cubic La₂O₇Pt₂ (Fd3̄m, No. 227) by Boltzmann equation in the hybrid HSE06 -> coherence (tunnelling) conductivity normalised to total κ_L at 300 K (HSE06 + BTE) 3.78 %, lattice thermal conductivity anisotropy ratio κ_max/κ_min at 300 K (BTE, HSE06) 1.00, HSE06 Boltzmann-transport lattice thermal conductivity κ_l along the poorest-conducting direction at 300 K 13.09 W/m-K, average phonon linewidth-to-frequency ratio at 300 K from the Boltzmann transport equation with HSE06 1.50 %, directionally averaged HSE06 κ_L at 300 K 13.09 W/m-K
orthorhombic BCr₃O₆ (Pnma, No. 62) by Boltzmann equation in the hybrid HSE06 -> coherence (tunnelling) conductivity normalised to total κ_L at 300 K (HSE06 + BTE) 1.79 %, average phonon linewidth-to-frequency ratio at 300 K from the Boltzmann transport equation with HSE06 0.56 %
Zn2BeO3 (Imm2) by Boltzmann equation in the hybrid HSE06 -> coherence (tunnelling) conductivity normalised to total κ_L at 300 K (HSE06 + BTE) 1.48 %, lattice thermal conductivity anisotropy ratio κ_max/κ_min at 300 K (BTE, HSE06) 1.15, HSE06 Boltzmann-transport lattice thermal conductivity κ_l along the poorest-conducting direction at 300 K 20.35 W/m-K, average phonon linewidth-to-frequency ratio at 300 K from the Boltzmann transport equation with HSE06 1.19 %, directionally averaged HSE06 κ_L at 300 K 22.3 W/m-K
FeSi-type ruthenium monosilicide by Boltzmann equation in the hybrid HSE06 -> coherence (tunnelling) conductivity normalised to total κ_L at 300 K (HSE06 + BTE) 0.49 %, lattice thermal conductivity anisotropy ratio κ_max/κ_min at 300 K (BTE, HSE06) 1.00, HSE06 Boltzmann-transport lattice thermal conductivity κ_l along the poorest-conducting direction at 300 K 19.63 W/m-K, mode-averaged phonon linewidth normalized by frequency at 300 K with the HSE06 hybrid functional 0.5 %, HSE06-BTE ⟨κ_l⟩ at 300 K 19.63 W/m-K
rhombohedral MoO₆Sc₃ (R3̄, No. 148) by Boltzmann equation in the hybrid HSE06 -> coherence (tunnelling) conductivity normalised to total κ_L at 300 K (HSE06 + BTE) 4.96 %, average phonon linewidth-to-frequency ratio at 300 K from the Boltzmann transport equation with HSE06 1.26 %
orthorhombic CaPbSr (Pnma, No. 62) by Boltzmann equation in the hybrid HSE06 -> coherence (tunnelling) conductivity normalised to total κ_L at 300 K (HSE06 + BTE) 5.00 %, lattice thermal conductivity anisotropy ratio κ_max/κ_min at 300 K (BTE, HSE06) 1.14, HSE06 Boltzmann-transport lattice thermal conductivity κ_l along the poorest-conducting direction at 300 K 1.26 W/m-K, average phonon linewidth-to-frequency ratio at 300 K from the Boltzmann transport equation with HSE06 1.60 %, directionally averaged HSE06 κ_L at 300 K 1.33 W/m-K
cubic pyrochlore yttrium pyrogermanate by Boltzmann equation in the hybrid HSE06 -> coherence (tunnelling) conductivity normalised to total κ_L at 300 K (HSE06 + BTE) 9.66 %, lattice thermal conductivity anisotropy ratio κ_max/κ_min at 300 K (BTE, HSE06) 1.00, lowest principal lattice thermal conductivity κ_lat at T = 300 K with the HSE06 hybrid functional 6.33 W/m-K, average phonon linewidth-to-frequency ratio at 300 K from the Boltzmann transport equation with HSE06 2.48 %, HSE06-BTE ⟨κ_l⟩ at 300 K 6.33 W/m-K
orthorhombic Bi₂O₅Ti (Cmc2₁, No. 36) by Boltzmann equation in the hybrid HSE06 -> coherence (tunnelling) conductivity normalised to total κ_L at 300 K (HSE06 + BTE) 34.00 %, lattice thermal conductivity anisotropy ratio κ_max/κ_min at 300 K (BTE, HSE06) 1.63, HSE06 Boltzmann-transport lattice thermal conductivity κ_l along the poorest-conducting direction at 300 K 1.16 W/m-K, average phonon linewidth-to-frequency ratio at 300 K from the Boltzmann transport equation with HSE06 6.00 %, directionally averaged HSE06 κ_L at 300 K 1.47 W/m-K